Formula  Space group  System  Theory  Remark  Result  observed
tetragonal ordered Ba₀.₅Sr₀.₅WO₄  No. 82  -  LDA  doubtful  direction-averaged hole mass mh (harmonic mean) 2.362 m₀  -
trigonal ordered Ge₀.₂₅Si₀.₇₅  No. 156  -1.2% equibiaxial strain in (0001)  PBEsol  doubtful: the gap is so narrow that the bands may be inverted  direction-averaged hole mass mh (harmonic mean) 0.212 m₀  -
BaSrTi2O6  P4mm  +0.8% uniaxial strain along [110]  PBEsol  doubtful  direction-averaged hole mass mh (harmonic mean) 1.156 m₀  -
matlockite PbFCl  -  -  PBEsol  doubtful  direction-averaged hole mass mh (harmonic mean) 1.673 m₀  -
monoclinic ordered Zr₀.₅Ti₀.₅O₂  No. 12  -0.5% equibiaxial strain in (001)  PBE  doubtful  direction-averaged hole mass mh (harmonic mean) 2.124 m₀  -
La2YTaO7  Cmmm  -  PBEsol  -  direction-averaged hole mass mh (harmonic mean) 2.076 m₀  -
33R-silicon carbide  -  -  GFN1-xTB (tight binding)  -  direction-averaged hole mass mh (harmonic mean) 0.921 m₀  SiC (phase not stated): hole mass 1 m_e
K3ZnCl5  I4/mcm  -  LDA  -  direction-averaged hole mass mh (harmonic mean) 2.442 m₀  -
Ge2PBr  -  sheet  PBE+D2  doubtful  direction-averaged hole mass mh (harmonic mean) 0.424 m₀  -
tetragonal tin zinc oxide (SnZnO₂)  No. 99  -  vdW-DF-cx  -  direction-averaged hole mass mh (harmonic mean) 1.033 m₀  -
rhombohedral bismuth lead tin oxide (Bi₂PbSnO₆)  No. 148  -  PBE  -  direction-averaged hole mass mh (harmonic mean) 1.176 m₀; Voigt–Reuss–Hill shear modulus 31.60 GPa; E_VRH 80.76 GPa; elastic tensor component C11 117.4 GPa; elastic tensor component C12 62.49 GPa  -
HfSnO4  Cmmm  -  GLLB-SC  -  direction-averaged hole mass mh (harmonic mean) 2.116 m₀  -
In4P3As  Cm  -  PBEsol  doubtful: the gap is so narrow that the bands may be inverted  direction-averaged hole mass mh (harmonic mean) 0.067 m₀  -
tetragonal ordered Sn₀.₅Si₀.₅O₂  No. 109  +0.5% strain applied along the [001] axis  PBE+D3(BJ)  -  direction-averaged hole mass mh (harmonic mean) 1.445 m₀  -
Sb2O3  Fdd2  on the lattice of Au2O3  GLLB-SC  -  direction-averaged hole mass mh (harmonic mean) 0.415 m₀  -
rhombohedral ordered Mg₀.₂Cd₀.₂Zn₀.₆S  No. 160  -  PW91  -  direction-averaged hole mass mh (harmonic mean) 0.560 m₀  -